Simulation summary

With a mean-field microkinetic model on optB88-vdW//rev-vdW-DF2 (worse than guessing on published processes), we obtain for thermal ALD of TiSi2 by sequential TiF4 and then SiH4 exposures on Si/Ti-terminated C54-type TiSi2(131) (axes ordered a < b < c) (doses: 10 Pa for 2 s then 100 Pa for 10 s, with 5 s purges) (remark: this model missed its lab check; some by-products' volatility is assumed; saturation is unsure, as dense layers rebuild the surface; self-limited growth; the outcome rests on a by-product's vapour pressure, which is very unsure) a net Si GPC at 400 °C of 0.60 atoms/nm² and a net Ti GPC at 400 °C of 0.30 atoms/nm².